Mg3F2Br4(100) slab (I4/mmm, tetragonal), 7.7 Å thick layer
functional: PET-MAD-S 1.6 (machine-learned potential)
γ_surf: 0.13 J/m^2